Calculated properties

## CeDyS3 (Pnma)
r2SCAN results
hole effective mass along b: 12 m₀
hole effective mass along [100]: 29 m₀
c-axis hole mass mh,c: 30 m₀

## Nb2V3Ru (R-3m)
r2SCAN results
optical reflectivity R at 450 nm: 59 %
optical reflectivity R at 550 nm: 63 %
optical reflectivity R at 633 nm: 64 %
optical reflectivity R at 650 nm: 63 %

## Zr4MnNiAs2 (Pm)
r2SCAN results
E_f: -0.8 eV/atom

## Pd4Au5Zn2 (P2/m)
r2SCAN results
Im ε_inter at ħω = 0.5 eV: 51
Im ε_inter at ħω = 0.75 eV: 27
Im ε_inter at ħω = 1 eV: 19
Im ε_inter at ħω = 1.25 eV: 18
Im ε_inter at ħω = 1.5 eV: 16
Im ε_inter at ħω = 2 eV: 16